{"compound": "K2CuCl5", "space_group": "Pnma, No. 62", "method": "HSE06", "theoretical minimum direct band gap [eV]": 1.45}
{"compound": "chalcopyrite-type CuPN2", "method": "HSE06", "theoretical minimum direct band gap [eV]": 3.60}
{"compound": "Y2Ge2O7", "space_group": "P21/c", "method": "HSE06", "theoretical minimum direct band gap [eV]": 5.79}
{"compound": "BeZnSi2As4", "space_group": "I-4, No. 82", "method": "HSE06", "theoretical minimum direct band gap [eV]": 1.76, "theoretical energy gap including spin-orbit interaction [eV]": 1.66}